At the harmonic transition-state theory on RPBE//rev-vdW-DF2 level, the surface reaction cyclo[CH(CH2CH3)CH2CH2CH2CH2](ads) → cyclo[C(CH2CH3)CH2CH2CH2CH2](ads) + H(ads) on IrSi(011) (Si termination, b < a < c setting) (remark: the reactant is unbound in this method, so this means little) shows a log10 of the forward rate coefficient in s⁻¹ at 200 °C of -3.0, a log10 of the forward rate coefficient in s⁻¹ at 300 °C of -0.4 and a log10 of the forward rate coefficient in s⁻¹ at 400 °C of 1.5.